Calculated properties

Calculations on an As vacancy with added 2 H near the interface of Al2O3 on cation-terminated In0.5Ga0.5As(001) (2.0 Å into the In0.5Ga0.5As from interface 1, the upper cation-terminated (001) face of In0.5Ga0.5As against Al2O3) with HSE06 (remark: one site in one model; includes a wider rearrangement of the stack; the passivant doesn't stay bonded at the defect; its depth differs with its charge; not checked against measurements) yield a binding energy (positive if bound) relative to 2 free H atoms (Fermi level at the VBM of In0.5Ga0.5As) of 4.75 eV.